Simulation summary

Task: estimate the HSE06+D3(BJ) result for a germanium substitutional on tellurium in hexagonal gallium(II) telluride (P6$_3$/mmc) (1 out of 16) (remark: doubtful: it includes the strain energy of another functional's geometry).
Answer: energy of substitution 1.96 eV

Q: What does r2SCAN meta-GGA give for a carbon substitutional on nitrogen in cubic NaBa$_4$B$_3$N$_6$ (Im-3m) (1 out of 12)?
A: The energy of substitution is 3.87 eV.

Task: estimate the DFT-LDA result for an iodine substitutional on selenium in rhombohedral Ag$_3$NO$_3$Se (R3c) (1 out of 4) (remark: doubtful: it includes the strain energy of another functional's geometry).
Answer: energy of substitution 2.66 eV

Task: estimate the DFT (PBEsol) result for a titanium substitutional on vanadium in cubic FeV$_2$O$_4$ (1 out of 8).
Answer: energy of substitution -1.75 eV

Q: What does DFT (PBEsol) give for a zinc substitutional on platinum in orthorhombic ScPtGe (Pnma) (1 out of 8)?
A: The energy of substitution is 1.65 eV.

Q: What does r2SCAN+D3(BJ) give for a zinc substitutional on tin (4-fold site) in orthorhombic La$_2$Pd$_4$Sn$_3$Ge (C222) (1 out of 9) (remark: doubtful: it includes the strain energy of another functional's geometry)?
A: The energy of substitution is 0.24 eV.

Task: estimate the r2SCAN+SOC result for a tungsten substitutional on molybdenum in A15 trimolybdenum silicide (Pm-3n) (1 out of 24) (remark: doubtful: it includes the strain energy of another functional's geometry).
Answer: energy of substitution 0.40 eV

Task: estimate the r2SCAN meta-GGA result for a magnesium substitutional on niobium in cubic NbO (niobium monoxide) (Pm-3m) (1 out of 12).
Answer: energy of substitution 0.24 eV